DFT results

H2 adsorbed on bare monoclinic ZrO2(-111), coverage 0.75 per nm², intact; ωB97M-V//r2SCAN+rVV10; adsorption energy, defined as E(adsorbate/surface) − E(surface) − E(free adsorbate): -0.20 eV
Si(001)-(2×1) slab with the remaining surface sites passivated by hydrogen, band of the umbrella of SiH3 bonded to Si (mixed with the umbrella of SiH3 bonded to Ge; one mode per cell) at the reacting site after the step Si2H6(g) → SiH3* + SiH3* (at the two atoms of one dimer (bare Si and bare Ge)), 2.4 nm² supercell; r2SCAN+rVV10 (remark: not checked against measurements; this method's intensities are noisy on Si and Ge, and weak ones by twofold or more; the product may have lower forms); IR intensity per cell with the field normal to the surface: 180 km/mol
amorphous InGaZnO₄ quenched at 3 K/ps, O atom (of a hydroxyl; neighbours Zn at 2.05 Å (which has 5 O), Zn at 2.08 Å (5 O), In at 2.34 Å (5 O); H at 0.973 Å; 0.97 Å from the defect) at interstitial H (charge +1; as a hydroxyl; nearest metals Zn at 2.5 Å, Zn at 2.6 Å, In at 2.7 Å, Zn at 2.9 Å and Zn at 3.0 Å); r2SCAN ΔSCF (remark: a learned potential made the glass; without the cell's charged background, about 0.2 eV higher per unit of positive charge); core-electron binding energy shift ΔCEBE of O 1s from the O mean in the defect-free film: 1.46 eV
amorphous SiO₂ with a methylated surface, used as a model of SiOCH, having 2.8 Si-CH₃ and 1.4 OH per square nanometer, tetrakis(dimethylamido)hafnium adsorbed, 1.45 nm² surface unit cell; transition-state theory on rev-vdW-DF2//r2SCAN+rVV10 (remark: not checked against measurements; one patch of a glass that a learned potential made; the slab may have a lower form); log10(k_des/s⁻¹) for molecular desorption at 150 °C: 12.1
gaseous SiCl3(NiPr2), name: trichloro(diisopropylamino)silane; ωB97X-D3(BJ); zero-point energy E_ZP: 5.536 eV
product complex of the gas-phase ligand exchange Ir(acac)(cod) + Si2H6 → IrH(cod) + CH3C(O)CHC(CH3)OSiH2SiH3, singlet; acac: acetylacetonate, cod: 1,5-cyclooctadiene; ωB97X-D3(BJ); entropy relative to the separated reactants at 298 K and 1 bar: -190.1 J/(mol K); d(Ir–Si) of the shorter extra bond linking the two reactants: 2.32 angstrom; Mayer bond order of the shorter additional Ir-Si bond between the two reactants: 0.86; Ir···Si separation in the longer of the additional bonds joining the reactants: 2.41 angstrom; Mayer bond order of the longer additional Ir-Si bond between the two reactants: 0.72; length of the additional C-Si bond between the two reactants: 2.84 angstrom
TiN(111), with a full layer of F in the places of the next N versus amorphous Si3N4 with 4.3 NH2 and 4.3 NH per nm², initial uptake of MoF6 with no inhibitor, precursor pressure of 10 Pa; transition-state theory on optB88-vdW//r2SCAN+rVV10 (no better than guessing on published processes) (remark: r2SCAN+rVV10 missed its lab check on sticking probabilities; first steps on ideal surfaces, not a film's selectivity; one patch of a glass that a learned potential made; the slab has a lower form; this approach missed its lab check on selectivity); log10 of the uptake rate on F-covered TiN over that on Si3N4 (250 °C): 0.5
GaAs (gallium arsenide), Pd substituting for Ga, [defect] = 1×10²⁰ cm⁻³, q = -1, ignoring scattering from mobile carriers; r2SCAN + T-matrix and Boltzmann transport (remark: this method missed its lab check on dopants that give free carriers; the defect's scattering is probably a little low; rough, as its electronic state depends on the k-points; rough, as an atom is too loosely held to be harmonic; sensitive to a small gap between the defect's levels); decrease in the lattice contribution to the thermal conductivity at 300 K: 55 %; 300 K thermal resistivity rise due to defects: 29 m K/kW
Cu(111) (clean surface), reaction [CHO2]* + HfCp(NMe2)3 → NMe2* + [CHO2]Hf(C5H5)(NMe2)2* (HfCp(NMe2)3 = (cyclopentadienyl)tris(dimethylamido)hafnium) at a full inhibitor layer of HCOOH (bound by HCOOH → CHO2* + ½ H2; 6.7 per nm²), 1.48 nm² surface unit cell; optB88-vdW//r2SCAN+rVV10 (remark: not checked against measurements; a lower path may exist; a surface atom is drawn up, over an unknown barrier; an unconfirmed saddle); E_TS − E(separated reactants): 0.31 eV; barrier height measured from the adsorbed state: 1.47 eV
perovskite SrTiO₃:Hf (1 Hf_Ti per 8 f.u.), stress-free, space group R3, pseudocubic axes a ≤ b ≤ c; LDA (remark: the same calculation in r2SCAN+rVV10 missed its lab check; the cell is polar, so this may be a frozen ferroelectric's response; omits the quantum motion that keeps real SrTiO3 non-polar); soft-mode frequency ω_s in the a direction: 152 1/cm; frequency of the soft mode polarized along b: 152 1/cm; soft-mode frequency ω_s in the c direction: 152 1/cm; fraction of the a-axis ionic permittivity due to the soft mode: 0.14; fraction of the b-axis ionic permittivity due to the soft mode: 0.14; soft-mode dielectric strength normalised to the sum over all polar phonons (E ∥ c): 0.14
AlN (wurtzite), Sc content 50% of cation sites, (0001) film, biaxial strain ε = -2%, one quasi-random cation arrangement in an Al₂₄Sc₂₄N₄₈ cell; r2SCAN+rVV10; volume per cation site: 23.91 Å³; unit-cell c/a ratio: 1.513; mean wurtzite internal parameter u: 0.4004; mean in-plane stress (tensile positive): -3.3 GPa
CoAl (Pm-3m), free-standing 1.2 nm thick (110) film, 6 atomic layers, with 8.9 O atoms/nm² adsorbed in an ordered layer on the top face, 300 K, current along [001]; RPBE on rescaled PBEsol geometries (remark: not checked against measurements); width-normalized ballistic conductance at ΔE_F = -0.2 eV: 10.6 G₀/nm; width-normalized ballistic conductance at ΔE_F = -0.1 eV: 10.9 G₀/nm; width-normalized ballistic conductance at ΔE_F = +0.1 eV: 10.0 G₀/nm; width-normalized ballistic conductance at ΔE_F = +0.2 eV: 9.21 G₀/nm
second intermediate in the aqueous cleavage of the Si-Ge bond of SiH(SiH3)2-GeH3 (a cluster model of SiGe) by F⁻, 3 further explicit waters, etchant at 1 mol/L, associative path; at this point: with the bond broken and a new group on the center; B3LYP-D4/C-PCM; distance between the central Si and the leaving Ge: 3.566 angstrom; interatomic distance between Si and F in the new bond: 1.692 angstrom; angle between the newly bound group and the leaving group at the reaction center: 167 deg
rutile tin dioxide, Er substituting for Sn, [defect] = 1×10²⁰ cm⁻³, q = -1, ignoring scattering from mobile carriers; r2SCAN + T-matrix and Boltzmann transport (remark: this method missed its lab check on dopants that give free carriers; the defect's scattering is probably a little low); mean phonon-defect scattering rate τ⁻¹ at a frequency of 1.5 THz: 1.6 ns⁻¹; mean phonon-defect scattering rate τ⁻¹ at a frequency of 2 THz: 73 ns⁻¹; mean phonon-defect scattering rate τ⁻¹ at a frequency of 3 THz: 49 ns⁻¹; mean phonon-defect scattering rate τ⁻¹ at a frequency of 4 THz: 46 ns⁻¹; mean phonon-defect scattering rate τ⁻¹ at a frequency of 6 THz: 56 ns⁻¹; mean phonon-defect scattering rate τ⁻¹ at a frequency of 8 THz: 62 ns⁻¹
gas-phase dissociation Hguan → CH3CHNHC(N(CH3)2)NCH(CH3)2 + CH3, parent molecule: N,N'-diisopropyl-N'',N''-dimethylguanidine; ωB97M-V//ωB97X-D3(BJ) (remark: not checked against measurements); BDE(0 K): 3.51 eV
decomposition of adsorbed CNC(CH₂)NC to adsorbed CH₂CNC and adsorbed CN on Ru(0001) with 9.8 preadsorbed O atoms per nm², 1.02 nm² surface supercell; optB88-vdW//rev-vdW-DF2 (remark: not checked against measurements); reaction energy E_rxn, non-interacting separate adsorbates: 1.31 eV